DFT results

HSE06 predicts that C<sub>4</sub>H<sub>6</sub>NiO<sub>6</sub> in P2<sub>1</sub>/c has a calculated least direct gap of 5.84 eV.

r2SCAN predicts that NiPdSe in Pnma has a formation energy of -0.19 eV per atom.

r2SCAN gives Sc2Co17 in R-3m a magnetisation of 1.45 T and a spin polarisation at Fermi level of -63 %.

r²SCAN+rVV10 predicts that Mn<sub>2</sub>Se<sub>6</sub>SnTl<sub>2</sub> in C2/m has a net magnetic moment of 0.73 μB per atom.

r²SCAN+U predicts that BiCu<sub>2</sub>NaO<sub>4</sub> in P4/nmm has a nearest neighbours (Cu–O) of 1.95 Å, a nearest neighbours (Bi–O) of 2.17 Å and a nearest neighbours (Na–O) of 2.28 Å.

r2SCAN gives CsKTeF6 in P3 a nearest neighbours (Te–F) of 1.96 Å, a nearest neighbours (K–F) of 2.63 Å and a nearest neighbours (Cs–F) of 2.98 Å.

r2SCAN predicts that Ho<sub>2</sub>In in P6<sub>3</sub>/mmc has a nearest neighbours (Ho–In) of 3.08 Å and a nearest neighbours (Ho–Ho) of 3.34 Å.

r2SCAN predicts that Rh<sub>3</sub>Te<sub>4</sub> in Fd-3m has a bulk modulus of 103 GPa.